Simulation summary

Task: estimate the optB86b-vdW result for triclinic Po3SeS5 (#1) (remark: doubtful: it includes the strain energy of another functional's geometry).
Answer: alloy formation enthalpy from the C2/m parent compounds PoSe2 and PoS2 4.722 meV atom⁻¹